Calculations on interstitial H (charge 0; as H on metal; nearest metals Zn at 1.8 Å, Zn at 1.8 Å, Zn at 2.8 Å, Ga at 3.1 Å and Ga at 3.1 Å) in low-density amorphous InGaZnO₄ (5.53 g/cm³) with LAK on r2SCAN geometries (remark: not checked against measurements; a learned potential made the glass; the structure isn't a minimum in HSE06; this form is never the stable one in HSE06) yield a square root of the second central moment of the full EPR spectrum due to In, Ga and H hyperfine interactions of 12.7 mT, a standard deviation σ of the entire In, Ga and H hyperfine pattern in ESR after removing the nucleus with the largest contribution of 3.9 mT and a spin participation ratio (as a fraction of a cell of about 170 atoms) of 0.040. Calculations on Ir incorporated on the Si sublattice in α-quartz silicon dioxide (net magnetization 3 μB (q = 0), 2 μB (q = -1), metastable geometry for q = -1) with HSE06 hybrid DFT (remark: such values missed their lab check) yield a PL FWHM (0 K, electron capture, initial charge 0) of 0.54 eV and a free-to-bound emission linewidth at 0 K (hole capture in charge state -1) of 0.55 eV.